Calculated properties

YPt3O6 [Cmmm] by GGA-PBEsol → density 10.54 g/cm³, energy above competing phases 111 meV/atom, states at Fermi level 0.37 per eV per atom
NaNO [P21/c] by r2SCAN+rVV10 → net moment 0.00 μB/atom
ZrTiSi [P-62m] by r²SCAN → shear modulus 89 GPa, Young's modulus 222 GPa
Mg3As2 [Ia-3] by r2SCAN+rVV10 → shear modulus 31 GPa, Young's modulus 77 GPa